Calculated properties

α-CsCl (space group Pm-3m), -1% biaxial strain in the (111) plane by PW91 → energy difference ΔE with respect to the unstrained lattice 0.790 meV atom⁻¹, mean in-plane stress σ$_{∥}$ (positive = tensile) -0.224 GPa
Sb2S3, sheet, +1.5% biaxial strain in its plane by MACE-MPA-0 (machine-learned potential) → energy difference ΔE with respect to the unstrained lattice 1.706 meV atom⁻¹, mean in-plane stress (σ$_{xx}$ + σ$_{yy}$)/2 (negative in compression) 0.413 N/m
FePt2Mn (space group Pmmm), -3% uniaxial strain along [010] by PET-OMat-S (machine-learned potential) → energy difference ΔE with respect to the unstrained lattice 7.518 meV atom⁻¹, uniaxial stress (tension positive) -5.920 GPa
wurtzite AlN (space group P63mc), +0.75% biaxial strain in the (0001) plane by AM05 → energy difference ΔE with respect to the unstrained lattice 1.593 meV atom⁻¹, mean in-plane stress σ$_{∥}$ (positive = tensile) 3.254 GPa
W3MoS6Te2 (space group Pm), +0.75% biaxial strain in the (001) plane by PET-OMAD-S+D3(BJ) (machine-learned potential) → energy difference ΔE with respect to the unstrained lattice 1.572 meV atom⁻¹, mean in-plane stress σ$_{∥}$ (positive = tensile) 1.810 GPa
zinc-blende ZnS (space group F-43m), -1.5% equibiaxial strain in (110) by Stillinger-Weber (force field) → energy difference ΔE with respect to the unstrained lattice 3.011 meV atom⁻¹, mean in-plane stress σ$_{∥}$ (positive = tensile) -1.747 GPa
2H delafossite copper gallium oxide, -1% equibiaxial strain in (0001) by WC → energy difference ΔE with respect to the unstrained lattice 1.799 meV atom⁻¹, mean in-plane stress σ$_{∥}$ (positive = tensile) -2.844 GPa
CoNi$_{2}$Si$_{6}$ (space group I4/mmm), applied [001]–[100] shear of +2.25% by PET-OMAD-S (machine-learned potential) → energy difference ΔE with respect to the unstrained lattice 1.736 meV atom⁻¹, shearing stress 1.949 GPa
ScInSi$_{2}$O$_{7}$ (space group C2), applied [010]–[001] shear of +1.5% by PBE → energy difference ΔE with respect to the unstrained lattice 0.750 meV atom⁻¹, shearing stress 1.260 GPa
WAs2 (space group C2/m), +1.5% uniaxial strain along [100] by PET-OMat-S (machine-learned potential) → energy difference ΔE with respect to the unstrained lattice 2.246 meV atom⁻¹, uniaxial stress (tension positive) 2.757 GPa
Cs$_{3}$TaO$_{8}$ (space group I-42m), +3% equibiaxial strain in (110) by LDA → energy difference ΔE with respect to the unstrained lattice 3.881 meV atom⁻¹, mean in-plane stress σ$_{∥}$ (positive = tensile) 1.370 GPa
CrNb$_{2}$CN$_{2}$ (space group Immm), (001) in-plane biaxial strain of +3.6%, no out-of-plane cell relaxation by PET-OMat-S (machine-learned potential) → energy difference ΔE with respect to the unstrained lattice 47.15 meV atom⁻¹, mean in-plane stress σ$_{∥}$ (positive = tensile) 18.30 GPa